With r2SCAN+rVV10, we obtain for orthorhombic Sc3ZrSb4 (scandium zirconium antimonide) in Cmmm, no. 65 a Sc–Sb nearest-neighbor distance of 2.92 Å and a Zr–Sb nearest-neighbor distance of 2.93 Å. With r2SCAN+rVV10, we obtain for monoclinic intermetallic Ca5GaBi6 in C2/m, no. 12 a reflectivity (450 nm) of 51 %, a reflectivity (550 nm) of 64 %, a reflectivity (633 nm) of 66 % and a reflectivity (650 nm) of 66 %.